First-principles data

Formula; Symmetry; System; Functional; Remark; Result
Fe3Zr2Ge; P63/mmc; aluminum incorporated on the germanium sublattice (Al_Ge), 1 in 6; PBEsol+DMFT; -; "maximum PM-phase persistent d-shell moment 1.175 μB; largest equal-time local magnetic moment of any d shell 2.089 μB"
Hf2Fe3Al; P63/mmc; Zr substituting for Hf, 1 in 12; PBEsol+DMFT; -; "maximum PM-phase persistent d-shell moment 0.904 μB; largest equal-time local magnetic moment of any d shell 1.955 μB"
AlGa2Mn3; Cmmm; (100)-oriented surface, 7.6 Å film; PBEsol+DMFT; -; "maximum PM-phase persistent d-shell moment 3.458 μB; largest equal-time local magnetic moment of any d shell 3.611 μB"
WV2; C2/m; -; PBEsol+DMFT; -; "maximum PM-phase persistent d-shell moment 0.216 μB; largest equal-time local magnetic moment of any d shell 1.870 μB; quasiparticle mass enhancement 1.233"
Ni6Ir2Mn; P-1; -; PBEsol+DMFT; not the ground state; "maximum PM-phase persistent d-shell moment 3.264 μB; largest equal-time local magnetic moment of any d shell 3.491 μB"
FePt4; I4/m; (110) surface, 4.3 Å film; PBEsol+DMFT; -; "maximum PM-phase persistent d-shell moment 2.969 μB; largest equal-time local magnetic moment of any d shell 3.103 μB"
Cs2RuCl2Br4; I4/mmm; -; PBEsol+DMFT; -; "maximum PM-phase persistent d-shell moment 1.772 μB; largest equal-time local magnetic moment of any d shell 2.154 μB"
RhNb5; P2/m; -; PBEsol+DMFT; -; "maximum PM-phase persistent d-shell moment 0.099 μB; largest equal-time local magnetic moment of any d shell 1.739 μB; quasiparticle mass enhancement 1.112"
CrHfN; P4/nmm; manganese incorporated on the chromium sublattice (Mn_Cr), 1 in 8; PBEsol+DMFT; -; "maximum PM-phase persistent d-shell moment 0.725 μB; largest equal-time local magnetic moment of any d shell 2.221 μB"
Rh2MgSi; Cmcm; -; PBEsol+DMFT; -; "maximum PM-phase persistent d-shell moment 0.055 μB; largest equal-time local magnetic moment of any d shell 1.093 μB; quasiparticle mass enhancement 1.090"
PtIr2Fe; I-4m2; (100)-oriented surface, 5.7 Å film; PBEsol+DMFT; -; "maximum PM-phase persistent d-shell moment 2.708 μB; largest equal-time local magnetic moment of any d shell 2.892 μB"
Co2Ta; Fd-3m; -; PBEsol+DMFT; -; "maximum PM-phase persistent d-shell moment 0.228 μB; largest equal-time local magnetic moment of any d shell 1.477 μB"
Ga2Pd2ScLa; -; (10-10)-cut slab, about 12 Å thick; PBEsol+DMFT; -; "maximum PM-phase persistent d-shell moment 0.012 μB; largest equal-time local magnetic moment of any d shell 0.775 μB; quasiparticle mass enhancement 1.005"
diiron boride; I4/mcm; gallium incorporated on the boron sublattice (Ga_B), 12.5% Ga; PBEsol+DMFT; -; "maximum PM-phase persistent d-shell moment 0.975 μB; largest equal-time local magnetic moment of any d shell 1.981 μB"
PdPt4Co; P4/mmm; -; PBEsol+DMFT; -; "maximum PM-phase persistent d-shell moment 1.480 μB; largest equal-time local magnetic moment of any d shell 1.874 μB; quasiparticle mass enhancement 2.134"
MgCu2SiS4; Pmn21; Cr substituting for Cu, 1 in 8; PBEsol+DMFT; -; "maximum PM-phase persistent d-shell moment 4.700 μB; largest equal-time local magnetic moment of any d shell 4.733 μB"